Computed values

formula	case	theory	remark	result
an N dangling bond (backed by two Si) with added H near the interface of Si3N4 on the polar faces of Al0.25Ga0.75N	2.8 Å into the amorphous Si3N4 from interface 1, the metal face, (0001), of Al0.25Ga0.75N against Si3N4	r2SCAN meta-GGA	one site in one model; a lower structure may be missing; not checked against measurements	binding energy (positive if bound) relative to a free H atom (charge 0 before and after) 4.71 eV; binding energy (positive if bound) relative to a free H atom (Fermi level at mid-gap of Al0.25Ga0.75N) 4.27 eV; binding energy (positive if bound) relative to a free H atom (Fermi level at the CBM of Al0.25Ga0.75N) 2.82 eV
Ga dangling bond (backed by three N) after H addition, near the interface of Si3N4 on the polar faces of GaN	interface 1 (Si3N4 on Ga-polar GaN(0001)), 0.6 Å into the GaN	r2SCAN meta-GGA	one site in one model; a lower structure may be missing; a form with H as a separate proton is probably lower; not checked against measurements	binding energy (positive if bound) relative to a free H atom (charge 0 before and after) 3.36 eV; binding energy (positive if bound) relative to a free H atom (Fermi level at the VBM of GaN) 1.49 eV